DFT results

r²SCAN run on RbKAuBi (space group P2₁/m) finished: average Bi-site bond length (2 nearest neighbors) = 2.746 Å